Computed values

Within GGA-PBEsol, the (11$\bar{2}$0) magnesium tin nitride surface in P3m1, #156 (8.6 Å film) is found to have an electron affinity χ of 4.93 eV.
A neutral vacancy on the Cd sublattice in CdO$_2$Zn in P3m1, #156 (36-atom cell, from the pure elements) was studied in SevenNet-0 (machine-learned potential), where its defect formation energy equals 4.13 eV.
Substitutional Sb on the Zn site (next to 3 S and 1 Se) in SSeZn$_2$ in R3m, #160 (1 in 14) was studied in GGA-PBEsol, where its total magnetization of the cell equals 0.999 μB and its maximum local spin moment equals 0.265 μB.
Within GGA-PBEsol, a neutral Zn-on-Pd antisite defect (site 2 of 2) in PbPd$_6$Zn in P4/mmm, #123 (32-atom cell) is found to have a density of states within about 0.4 eV of the Fermi energy of 0.702 states/eV per atom.
A neutral Sn-on-Mg antisite defect in MgO$_4$Sn$_2$ in Imma, #74 (28-atom cell) was studied in HSE06@PBE, where its theoretical largest eigenvalue gap in the neighborhood of the Fermi level equals 1.645 eV and its theoretical E$_{LUMO}$ − E$_{HOMO}$ equals 1.645 eV.
Within r²SCAN, the (110) zinc telluride surface in F$\bar{4}$3m, #216 (8.7 Å film) is found to have a surface energy γ of 0.32 J m⁻². Experimentally, it has a surface energy of 0.56 J/m² ((110) face, fracture energy, fracture experiments).
Within PET-MAD-S 1.6 (machine-learned potential), the (10$\bar{1}$0) N$_2$TiZr surface in R$\bar{3}$m, #166 (4.5 Å film) is found to have a surface energy γ of 2.77 J m⁻².
the (100) hafnium titanate surface in C2/m, #12 (15.2 Å film) was studied in WC, where its electron affinity χ equals 3.57 eV.
the (110) BNbO$_4$ surface in I4$_1$/amd, #141 (8.7 Å film) was studied in HSE06@PBE, where its theoretical min. direct gap equals 4.862 eV.
A sheet of S$_4$SnTi in C2/m, #12 (2 layers) was studied in PBE+D3(BJ) (remark: doubtful), where its workfunction equals 6.33 eV.
Within PBE+D3(BJ), Hf$_3$S$_8$Zr in P2/m, #10 is found to have a formation energy per atom of -1.70 eV per atom.
Within PBE+D3(BJ), substitutional Sn on the Ga site in GaIn$_3$SSe$_3$ in P3m1, #156 (under -1.6% of biaxial strain in the (0001) plane (on the ordered crystal's own axes), 1 in 4) (remark: doubtful) is found to have a substitution energy of 1.27 eV.
Within HSE06@PBE, AlAs$_4$Ga$_4$P in Cm, #8 is found to have a theoretical min. direct gap of 1.814 eV.
SSb$_4$Se$_3$Te$_2$ in Pm, #6 was studied in PBE+D3(BJ), where its theoretical bandgap energy equals 0.17 eV.
Within vdW-DF, the (11$\bar{2}$0) AgAl$_2$Cu surface in R3m, #160 (5.8 Å film) is found to have a workfunction of 4.11 eV.
A neutral Li-on-Sn antisite in LiSnCl3 in R3c (30-atom cell) was studied in GGA-PBE (remark: doubtful), where its theoretical largest eigenvalue gap in the neighborhood of the Fermi level equals 2.547 eV and its theoretical E$_{LUMO}$ − E$_{HOMO}$ equals 0.246 eV.
Hf substituting for Pt (site 2 of 3) in Pt3Se4Te2 in P3m1 (1 in 12) was studied in rev-vdW-DF2, where its density of states within about 0.4 eV of the Fermi energy equals 0.297 states/eV per atom.
Within optB88-vdW, the (11-20) surface of WC-type NbN in P-6m2 (8.8 Å film) (remark: doubtful: it includes the strain energy of another functional's geometry) is found to have a surface energy γ of 3.22 J m⁻².
Within LDA, substitutional As on the C site in CGeSi$_2$ in P6$_3$mc, #186 (1 in 8) (remark: doubtful: it includes the strain energy of another functional's geometry) is found to have a substitution energy of -0.35 eV.
N$_2$VW in P$\bar{6}$m2, #187 was studied in PET-MAD-S 1.6 (machine-learned potential), where its wavenumber of the lowest-lying optical phonon at the Brillouin zone centre (negative if imaginary) equals 195.2 cm^-1.
the (110) Ba$_3$P$_2$SZn surface in P4/mmm, #123 (16.5 Å film) was studied in GGA-PBE, where its surface energy γ equals 0.32 J m⁻².
Within GGA-PBEsol, a neutral O vacancy (next to 2 Zr) in K2ZrO3 in Pnma (24-atom cell, from the pure elements) is found to have a defect formation energy of 6.24 eV.
the (100) thorium diantimonide surface in P4/nmm, #129 (6.5 Å film) was studied in r2SCAN+rVV10 (remark: doubtful: it includes the strain energy of another functional's geometry), where its surface energy γ equals 1.27 J m⁻².
BiO$_6$SbSr in P312, #149 was studied in PBEsol+D3(BJ) (remark: doubtful), where its directional harmonic mean hole mass ⟨1/m$_h$*⟩⁻¹ equals 3.425 m_e.